First-principles data

compound & symmetry & case & method & remark & result \\
\hline
VPd$_{5}$Au$_{2}$ & I4/mmm & neutral hydrogen in an interstitial position, supercell size: 32 atoms & r²SCAN & - & maximum host-atom displacement Δr$_{max}$ 0.087 Å \\
Ti$_{4}$CSb$_{2}$ & I4/mmm & (001)-oriented surface, film thickness 21.0 Å & HSE & - & DOS near E$_{F}$ (about ±0.2 eV) 0.565 states/eV per atom \\
Y$_{2}$NiAs$_{2}$ & P6$_{3}$/mmc & (11$\bar{2}$0)-oriented surface, film thickness 6.1 Å & r²SCAN & - & mean NN distance 2.612 Å; height difference between the highest and lowest nuclei in the film 4.300 Å; separation of the closest pair of atoms 2.287 Å \\
Nb$_{5}$Rh & P2/m & - & HISS+SOC & - & mean atomic volume 17.0 Å3/atom \\
SnPtS$_{2}$Se$_{2}$ & Cm & 2D sheet, layer number N = 1 & HSE06+BSE & - & E$_{B}$ of the lowest-lying direct exciton 0.677 eV; lowest bright exciton energy 1.697 eV \\
In4Ga4As3Sb5 & Cm & - & PET-OMat-S (machine-learned potential) & - & incompressibility 44 GPa \\
theta-alumina & C2/m & rhenium substitutional on aluminum (4-fold site), 1 of 12 replaced & r²SCAN & - & total spin magnetic moment of the cell 2 Bohr magnetons \\
MgYRh$_{4}$Sb$_{2}$ & R$\bar{3}$m & (11$\bar{2}$0)-oriented surface, film thickness 8.9 Å & r²SCAN & - & specific surface energy 1.16 J m-2 \\
ZrNb3N4 & P-6m2 & (11-20) surface, 4.5 Å film & HSE & - & DOS near E$_{F}$ (about ±0.2 eV) 0.497 states/eV per atom \\
CuAl3 & R-3m & - & HSE & - & DOS near E$_{F}$ (about ±0.2 eV) 0.320 states/eV per atom \\
Ba$_{2}$HgSbBi & Cmc2$_{1}$ & sulfur substitutional on antimony, 1 of 6 replaced & GGA-PBEsol & doubtful & ΔE$_{sub}$ -1.43 eV \\
RbSnTe$_{2}$S & P$\bar{1}$ & - & GGA-PBEsol & - & frequency of the lowest Γ-point optical mode (negative values denote imaginary frequencies) 29.27 cm^-1 \\
HfPdSi & Pnma & indium substitutional on silicon, 1 of 8 replaced & GGA-PBEsol & - & ΔE$_{sub}$ 2.34 eV \\
Bi$_{2}$Sb$_{4}$S$_{3}$Te$_{6}$ & Cm & 2D sheet, layer number N = 1 & HLE16 & doubtful & ionisation energy 6.45 eV \\
BaCu$_{2}$Al$_{3}$ & P6/mmm & neutral interstitial aluminum, 36-atom supercell, referenced to the pure elements & SG4 & doubtful: it includes the strain energy of another functional's geometry & defect formation energy 1.50 eV \\
Mo$_{2}$SSe$_{2}$Te & Cm & 2D sheet, 3-layer slab & rVV10 & - & cleaving energy 0.51 J m-2 \\
TaCoAl & P$\bar{6}$2m & - & GGA-PBEsol & - & DOS near E$_{F}$ (about ±0.4 eV) 0.644 states/eV per atom \\
Y$_{2}$CuAl$_{3}$ & Cm & (010)-oriented surface, film thickness 8.9 Å & MACE-MPA-0 (machine-learned potential) & - & specific surface energy 1.21 J m-2 \\
ordered MoS$_{0.5}$Te$_{1.5}$ & Pmn2$_{1}$ & 2D sheet, 2-layer slab & r²SCAN+rVV10 & - & mean NN distance 2.565 Å; thickness d from the bottommost to the topmost atom 10.77 Å; mean interlayer distance 7.036 Å \\
Fe$_{2}$CoNi$_{3}$ & Cmmm & neutral antisite cobalt on the nickel sublattice (next to 2 Co, 6 Fe and 4 Ni), supercell size: 36 atoms & r²SCAN & - & DOS near E$_{F}$ (about ±0.4 eV) 0.559 states/eV per atom; spin polarization near E$_{F}$ -54.12 %; total spin magnetic moment of the cell 59.21 Bohr magnetons; maximum spin magnetic moment on a single atom 3.058 Bohr magnetons \\
Bi$_{5}$SbTe$_{2}$S$_{7}$ & Cm & - & r²SCAN+D3(BJ) & - & calculated band gap E$_{g}$ 0.67 eV \\
CuSn$_{2}$ & - & thin (001)-oriented layer, slab thickness of about 12 Å & GGA-PBEsol & - & vacuum work function 4.46 eV \\
Sr$_{3}$CaAu$_{2}$O$_{4}$Cl$_{2}$ & Pm & - & DD-RSH-CAM & - & calculated band gap E$_{g}$ 5.37 eV \\
Y5AgSe3S & Cm & - & r²SCAN & - & Se–neighbour distance averaged over the 6 closest atoms 2.899 Å; S–neighbour distance averaged over the 6 closest atoms 2.807 Å \\